Simulation summary

- LiZnPS4 (I-4, No. 82): PET-OMat-S (machine-learned potential) formation energy per atom -0.68 eV atom⁻¹
- rutile SnO2 (P42/mnm), (100) surface, 11.9 Å film: DFT-PBEsol ionisation energy 8.05 eV [expt.: SnO2 (P42/mnm): ionisation energy 7.9 eV]
- BiSbS3 (P21/m, No. 11), nanosheet, 2 layers: PBE+D3(BJ) electron affinity 5.17 eV
- In3GaTe4 (I-42m, No. 121): DFT (LDA) volume per atom 28.4 A^3/atom
- TaWS4 (P-6m2, No. 187), neutral vacant tungsten site (VW), 24-atom cell: SCAN density of states within about 0.4 eV of the Fermi energy 0.599 states/eV per atom
- calcite-type GaBO3 (R-3c), Be substituting for B, 1 in 8: DFT (r2SCAN) ΔE_sub 2.74 eV
- VSnS4 (P2/m, No. 10), nanosheet, 1 layer: PBE+D3(BJ) mean nearest-neighbour (NN) spacing 2.415 angstrom, thickness t measured between outermost atomic centres 2.896 angstrom, a-axis lattice constant 3.427 angstrom, lattice parameter b 6.226 angstrom
- ZrSeTe (P-6m2, No. 187): rSCAN density of states within about 0.4 eV of the Fermi energy 0.422 states/eV per atom
- Ir2NbVO8 (Pmmm, No. 47), fluorine atom occupying an oxygen lattice site (F_{O}) (next to 1 Ir and 2 Nb), 1 in 16: DFT (r2SCAN) density of states within about 0.4 eV of the Fermi energy 0.368 states/eV per atom, near-EF spin polarization 30.68 %, total spin moment ms of the cell 0.872 μ_B, highest spin moment of any atom 0.867 μ_B
- wurtzite InP (P63mc), (10-10) surface, 14.6 Å film: PET-OMat-S (machine-learned potential) surface energy σ 0.51 J m⁻² [expt.: InP (F-43m): surface energy 0.86 J/m² (single crystal, (110) face, indentation bend fracture)]
- Hf2ZrSnO8 (Fmm2, No. 42), neutral vacant oxygen site (VO) (3-fold site), 24-atom cell: DFT (r2SCAN) (remark: doubtful: a label or description may not fit the structure that was computed) average displacement of first-nearest-neighbor atoms away from the defect site 0.122 angstrom, maximum displacement of a host atom from its unrelaxed position 0.995 angstrom
- Sc2InAlGaN5 (Cm, No. 8): vdW-DF-cx calculated band-gap energy 1.70 eV
- AgCu2Al3 (C2, No. 5), (100) surface, 9.1 Å film: optB88-vdW work function φ 4.38 eV
- InGaAlP3 (Cm, No. 8): DFT-PBE min. optical phonon freq. at Γ (imag. as negative) 80.07 cm-1, orientationally averaged electronic relative permittivity εr,∞ 9.892, long-wavelength index of refraction (isotropic average) 3.145
- rutile WO2 (P42/mnm), (100) surface, 7.5 Å film: WC density of states within about 0.2 eV of the Fermi energy 0.356 states/eV per atom
- Li2TaNbO6 (R3, No. 146): DFT (r2SCAN) theoretical density 6.048 g/cm3, mean nearest-neighbour (NN) spacing 1.927 angstrom, mean separation ⟨d⟩ between niobium and its 6 closest neighbors 1.999 angstrom, mean separation ⟨d⟩ between tantalum and its 6 closest neighbors 1.999 angstrom
- Ti3CN2 (I4/mmm, No. 139), neutral vacant nitrogen site (VN), 30-atom cell: DFT-PBEsol density of states within about 0.4 eV of the Fermi energy 0.327 states/eV per atom
- Cu2GaAlSe4 (I-4, No. 82), neutral gallium-on-aluminum antisite defect (GaAl), 32-atom cell, from the pure elements: DFT-PBEsol energy of formation 0.57 eV
- fluorite SrF2, neutral vacant fluorine site (VF), 24-atom cell, F-rich: DFT-PBEsol (remark: doubtful: it includes the strain energy of another functional's geometry) energy of formation 6.57 eV
- Hf3Se5S, nanosheet: DFT-PBEsol (remark: doubtful: the cell and its end members may not have kept one structure) mixing enthalpy ΔH_mix with respect to HfSe2 and HfS2 in the same 2D structure -0.258 meV per atom
- ZrO2 (Pca21), (100) surface, 13.3 Å film: hybrid DFT (HSE06) calculated band-gap energy 5.13 eV [expt.: ZrO2 (phase not stated): band gap 5.8 eV (gate oxide)]
- Cd3ZnSSe3 (Cm), (010) surface, 10.4 Å film: WC ionisation energy 5.87 eV
- CdZnTe2 (R3m, No. 160), (11-20) surface, 4.5 Å film: DFT-PBE electron affinity 3.34 eV
- AlNbO4 (Pbcn, No. 60), (010) surface, 16.9 Å film: revPBE ionisation energy 6.49 eV